Simulation summary

According to DFT-r2SCAN, Sr<sub>3</sub>CdB<sub>8</sub>S<sub>16</sub> (space group P222) has a magnetic moment of 0.00 μB per atom.

According to DFT-r2SCAN, Ni<sub>5</sub>Pt<sub>3</sub> (space group R-3m) has a magnetic moment of 0.62 μB per atom.

According to r2SCAN+rVV10, PtZn (space group F-43m) has a magnetic moment of 0.00 μB per atom.

According to DFT-r2SCAN, Sr<sub>5</sub>Rh<sub>16</sub>O<sub>32</sub> (space group P1) (remark: the magnetic order is undecided) has a magnetic moment of 0.00 μB per atom.

At the DFT-PBEsol level, Nd<sub>2</sub>CuGa<sub>3</sub> (space group Imm2) (remark: 4f moments left out) shows a magnetic moment of 0.00 μB per atom.

At the DFT-r2SCAN level, Sb<sub>3</sub>O<sub>3</sub>(BO<sub>3</sub>) (space group P-1) shows a magnetic moment of 0.00 μB per atom.

At the DFT-r2SCAN level, MgNi2H3 (space group Cmce) shows a magnetic moment of 0.00 μB per atom.

At the DFT-r2SCAN level, CsSrRu<sub>4</sub>Ge<sub>2</sub>As<sub>2</sub> (space group P4/mmm) shows a magnetic moment of 0.00 μB per atom.

According to DFT-r2SCAN, Hf18Si11N22 (space group P-62m) has a magnetic moment of 0.00 μB per atom.

According to r2SCAN+rVV10, PrIF<sub>2</sub> (space group P-3m1) (remark: 4f moments left out) has a magnetic moment of 0.00 μB per atom.

At the r2SCAN+rVV10 level, ScO(NO<sub>3</sub>) (space group I4) shows a magnetic moment of 0.00 μB per atom.

At the r2SCAN+U level, Ca2Ti5O9 (space group P-1) shows a magnetic moment of 0.00 μB per atom.